Computed values

PET-OMAD-S (machine-learned potential) predicts that a neutral C interstitial in Hf2CN (space group C2/m) (32-atom cell, from the pure elements) has a formation enthalpy of 4.9 eV.